Calculated properties

r²SCAN+rVV10 predicts that Ag4IBr3 (#31) has a number of 4d electrons per silver atom in filled states of 9.9, a barycentre of the filled part of the Ag 4d band referenced to the valence band edge E_v of -2.64 eV, a number of 5p electrons per iodine atom in filled states of 5.4, a barycentre of the filled part of the I 5p band referenced to the valence band edge E_v of -2.53 eV, a number of 4p electrons per bromine atom in filled states of 5.6 and a barycentre of the filled part of the Br 4p band referenced to the valence band edge E_v of -3.07 eV.